Simulation summary

1. WC (P-6m2), freestanding 1.28-nm-thick (0001)-oriented thin film, conduction along [11-20] at 300 K, ordered array of 6.8 oxygen adatoms per nm² on the upper face of 9 atomic layers ending in tungsten on both sides: PBEsol on rescaled r2SCAN geometries (remark: not checked against measurements) ballistic conductance per width G/W at -0.2 eV relative to the Fermi level 6.42 G₀/nm, ballistic conductance per width G/W at -0.1 eV relative to the Fermi level 6.57 G₀/nm, ballistic conductance per width G/W at +0.1 eV relative to the Fermi level 5.66 G₀/nm, ballistic conductance per width G/W at +0.2 eV relative to the Fermi level 5.80 G₀/nm
2. SiH2Cl2* → SiHCl2* + H* on Si-terminated IrSi(011) (b < a < c) with 8.9 Cl nm⁻² preadsorbed, slab area 1.57 × 10⁻¹⁴ cm² per cell: RPBE//rev-vdW-DF2 (remark: the reactant is unbound in this method, so this means little) forward barrier Ea,fwd, referenced to the adsorbed reactant 1.94 eV
3. the reactant complex of the gas-phase protolysis AlH(CH3)2 + PH3 → AlH(CH3)(PH2) + CH4, singlet: ωB97X-D3(BJ) relative entropy at 298 K and 1 bar (vs. separated reactants) -138.9 J/(mol K), net charge of the first reactant fragment from Hirshfeld population analysis -0.28 e
4. a-In–Ga–Zn–O with cation ratio In:Ga:Zn = 1:2:1, O atom (bonded to 3 Ga; 2.85 Å from the defect) at interstitial H (charge +1; as a hydroxyl; nearest metals Ga at 2.3 Å, Ga at 2.4 Å, In at 2.8 Å, Ga at 2.9 Å and In at 3.0 Å): LAK on r2SCAN geometries (remark: such values missed their lab check; a learned potential made the glass; includes a lasting rearrangement of the glass; the sign means little, as η is near 1) electric quadrupole coupling constant C_Q of the O-17 nucleus 5.18 MHz
5. ordered Hf0.5Zr0.5O2 (Pc), C–Sc defect pair (C_O–Sc_Hf), ferroelectric orthorhombic phase with alternating (001) planes of Hf and Zr, q = +1, at the O site neighboring 2 Hf at 2.04–2.13 Å and 1 Zr at 2.17 Å: r²SCAN (remark: the ground state's spin is unsure) Bader charge of one O atom 5.1 Å from the defect center -1.33 e, Bader charge of one Zr atom 5.4 Å from the defect center 2.67 e, Bader charge of one O atom 6.0 Å from the defect center -1.32 e
6. HCOOH* dissociation into HCO* and OH* on Mo(110) with 1.7 preadsorbed (CH3)3CN per nm², slab area 1.75 × 10⁻¹⁴ cm² per cell: optB88-vdW//rev-vdW-DF2 (remark: not checked against measurements) reaction energy relative to isolated adsorbed species, without coadsorbate interactions -1.50 eV
7. an extra He atom in amorphous TaN, in one cell, at the highest saddle of the easiest endless path, with nearby atoms N 1.92, Ta 1.93, N 1.94, Ta 2.02, Ta 2.05, N 2.13 Å away: r²SCAN (remark: a learned potential made the glass) He imaginary frequency, lowest of 3 modes, frozen-host approximation 265 cm-1, ν2 of He (fixed host, ν1 ≤ ν2 ≤ ν3) 717 cm-1, highest of the three He vibrational frequencies with host atoms fixed 1003 cm-1
8. V_S near the a-HfO2/1L-MoS2 interface, 1.5 Å into the monolayer MoS2 from interface 1, total charge +2, reaction: H in the S vacancy + H on a nearby anion → the vacancy + H2: r2SCAN+rVV10 (remark: one path at one site in one model; the H2 is bound to the site; only H's modes are counted; not checked against measurements) ZPE(TS) − ZPE(initial state), H isotope -0.065 eV, ΔZPE of the forward barrier for D -0.046 eV, ZPVE correction to the reverse reaction barrier with H -0.107 eV, zero-point vibrational energy correction to the reverse activation barrier, deuterium isotope -0.076 eV, reaction-energy shift from zero-point motion for ¹H 0.042 eV, zero-point vibrational energy (ZPVE) correction to the energy of reaction, deuterium case 0.030 eV
9. near-interfacial O_i defect in an a-HfO2/a-InGaZn4O7 stack, 0.5 Å from interface 1 in a-InGaZn4O7, bonded to 2 O for q = +2 and to 2 Hf + 1 Zn for q = -2: r²SCAN (remark: one site in one model; one charge is only metastable; the glass itself may hold the carrier; the defect moves or rebonds away from this site; its depth differs with its charge; the same calculation in HSE06 missed its lab check) (+1/0) charge transition level above the a-InGaZn4O7 VBM -0.31 eV
10. GaSb (F-43m), interstitial Cu at the core of the 30° Shockley partial dislocation with Ga core atoms, Burgers vector 1/6⟨112⟩, line along ⟨110⟩, glide plane (111), core structure: glide set, with its core atoms paired along the line, one defect per 17.3 Å of line: dielectric-dependent r2SCAN hybrid on r2SCAN geometries (remark: the same calculation in r2SCAN missed its lab check in Si; includes the potential of a charged line, which depends on the cell; an electronic state is unsure) defect–dislocation binding energy for q = +1, positive for attraction 0.49 eV
11. cubic Y2O3 (Ia-3), F–Zr defect pair (F_O–Zr_Y), net charge 0, at the Y lattice position having 6 O atoms 2.25 to 2.33 Å away: r²SCAN (remark: such values missed their lab check, which had only other elements) Y 3d initial-state CLS (binding-energy scale, perfect-crystal reference) of one atom at a distance of 2.8 Å from the defect centre 0.33 eV, Y 3d initial-state CLS (binding-energy scale, perfect-crystal reference) of one atom at a distance of 2.9 Å from the defect centre 0.34 eV, Y 3d initial-state CLS (binding-energy scale, perfect-crystal reference) of one atom at a distance of 3.3 Å from the defect centre 0.20 eV, Y 3d initial-state CLS (binding-energy scale, perfect-crystal reference) of one atom at a distance of 4.9 Å from the defect centre -0.22 eV
12. the gas-phase dissociation PdF(acac) → PdF + acac, acac: acetylacetonato: r2SCAN-D4//ωB97X-D3(BJ) (remark: not checked against measurements) energy required to break the bond at T = 0 K 3.20 eV
13. amorphous In-Zn-O with In:Zn = 2:1, H atom (neighbours In at 1.74 Å (which has 3 O), In at 2.30 Å (4 O); nearest O at 2.74 and 2.82 Å) at an O vacancy holding one H (charge -1; as H on metal; the missing O was bonded to 3 In; nearest metals In at 1.8 Å, In at 2.1 Å, In at 2.7 Å, In at 3.5 Å and In at 3.6 Å): HSE06 on r2SCAN geometries (remark: such values missed their lab check, which had only other elements; a learned potential made the glass; it may ionize in a larger cell; metals trap two of the electrons, and in HSE06 such forms are almost never as stable as charge +1) C_Q(²H) 0.067 MHz, asymmetry parameter η of the electric field gradient tensor 0.08
14. reaction H3PO4 + Zr(OH)3(OZrF(OH)2) → ZrF(OH)2(OP(O)(OH)2) + Zr(OH)4 in water, undissociated solutes at 1 mol L⁻¹ in pure water, no explicit solvent molecules: DLPNO-CCSD(T)/CBS//B3LYP-D4 plus ωB97M-V/SMD solvation (remark: checked against only a few measurements) reaction free energy at 25 °C -6.8 kJ mol⁻¹
15. C (Fd-3m), Mg–S defect pair (Mg_C–S_C), charge -2, atom: Mg with 9 C at 1.81 to 2.33 Å and 1 S at 2.18 Å, part of the defect: r2SCAN ΔSCF (remark: such values missed their lab check, which had only other elements; one k-point can split like atoms by about 0.3 eV; the frozen core may make Mg's shifts 10 to 20% too large) Mg 2p core-level binding energy shift relative to substitutional Mg on the C site in charge state -2 1.38 eV, initial-state term of ΔEB(Mg 2p) (reference: Mg on the C site, defect charge -2) 1.36 eV, final-state screening term in ΔEB(Mg 2p) relative to Mg_C(q = -2) 0.02 eV
16. amorphous In-Ga oxide (In:Ga = 1:1), O atom (bonded to 1 In and 2 Ga; 3.36 Å from the defect) at an O vacancy holding one H (charge +1; as H on metal; the missing O was bonded to 3 In and 1 Ga; nearest metals In at 2.5 Å, In at 2.5 Å, In at 2.7 Å, Ga at 2.7 Å and In at 3.0 Å): r²SCAN (remark: not checked against measurements; a learned potential made the glass; includes a lasting rearrangement of the glass; without the cell's charged background, about 0.2 eV higher per unit of positive charge; with the core hole its sign may differ) O 1s binding energy shift without final-state effects, relative to the O average in the defect-free film 0.64 eV, initial-state O 1s core-level binding energy shift relative to the same atom in the defect-free structure 0.30 eV
17. amorphous Ga-Zn-O with Ga:Zn = 1:1, O atom (of a hydroxyl; neighbours Zn at 2.05 Å (which has 4 O), Ga at 2.08 Å (5 O), Zn at 2.15 Å (4 O); H at 0.978 Å; 0.98 Å from the defect) at interstitial H (charge +1; as a hydroxyl; nearest metals Zn at 2.4 Å, Ga at 2.4 Å, Zn at 2.4 Å, Ga at 2.6 Å and Zn at 3.0 Å), 1 eV smearing, energy calibration from the experimental ZnO peak position: LAK with a full core hole on r2SCAN geometries (remark: such values missed their lab check; a learned potential made the glass) rising-edge energy at 0.25 Mb in the O K-edge absorption spectrum 533.95 eV, O K-edge absorption centroid position in the 528–548 eV window 539.13 eV, photon energy at the only peak of the oxygen K-edge X-ray absorption spectrum 536.6 eV
18. TiN(001)/m-HfO2(010)/TiN(001) stack with 7.5 extra O atoms per nm², O atom (bonded to 2 Ti at 1.92 to 2.11 Å and 1 Hf at 2.07 Å; 2.9 Å from the defect's centre; 1.8 Å into the monoclinic HfO2(010) from the electrode's outer plane) at N on O's site (1.5 Å into the monoclinic HfO2(010) from the electrode's outer plane) in a stack: r2SCAN ΔSCF (remark: atoms' shifts narrowly missed their lab check; one small model of the interface; includes a wider rearrangement of the stack) O 1s chemical shift relative to the same atom in the absence of the defect -0.69 eV
19. amorphous In-Ga oxide (In:Ga = 2:1), O atom (bonded to 3 In and 1 Ga at 1.94 to 2.36 Å), defect-free, quenched sample 4: r2SCAN with semicore states (remark: such values missed their lab check; a learned potential made the glass) electric quadrupole coupling constant C_Q of the O-17 nucleus 3.45 MHz
20. formation of [B(C2H4NO2)(C2H5NO2)(OH)2] from [B(C2H4NO2)(OH)2] and C2H5NO2 in aqueous solution, ligand, in any protonation state: glycinate: PBE0-D3(BJ)/SMD//B3LYP-D4 with 12 explicit outer waters (remark: not checked against measurements, and ωB97M-V/SMD's mean absolute error on binding constants is 2.5 log units) log10 equilibrium constant (25 °C) -3.1
21. gaseous N,N'-dimethylacetamidine (HMe-amd), N atom (bonded to H and 2 C), isolated, in vacuum: CCSD(T) with a fixed core hole on r2SCAN+rVV10 geometries N 1s chemical shift referenced to the nitrogen atom bonded to 3 H in the free NH3 molecule -0.42 eV
22. fluorine-terminated (0001) surface of α-quartz SiO2 (9.7 F atoms per nm²), etch step (*O)SiF3 + *Si-F → *O-*Si + SiF4(g) (SiF4 leaving, with a neighbour's F; once the site has reacted with 1 HF), simulation box with 1.44 nm² in-plane area: transition-state theory on r2SCAN+rVV10 (remark: this method missed its lab check on barriers) log₁₀ k at 25 °C (barrier crossing, k in s⁻¹) -38.8, log₁₀ k at 250 °C (barrier crossing, k in s⁻¹) -17.2, log₁₀ k at 600 °C (barrier crossing, k in s⁻¹) -5.7
23. gas-phase abstraction pathway from Al(CH3)3 + NH2 to Al(CH2)(CH3)2 + NH3: transition-state theory with Eckart tunneling on PBE0-D3(BJ)//ωB97X-D3(BJ) (remark: overstated, as the saddle lies below the reactants) log10(k∞/cm³ molecule⁻¹ s⁻¹) at 100 °C -9.2, log10(k∞/cm³ molecule⁻¹ s⁻¹) at 200 °C -9.4, log10(k∞/cm³ molecule⁻¹ s⁻¹) at 300 °C -9.7, log10(k∞/cm³ molecule⁻¹ s⁻¹) at 400 °C -10.1
24. SiFN(CH3)2 on Si-terminated HfSi(210) (b < c < a setting): rev-vdW-DF2 (remark: this method missed its lab check) formation energy with respect to gaseous CH4, NH3, SiH4, HF and H2 -1.06 eV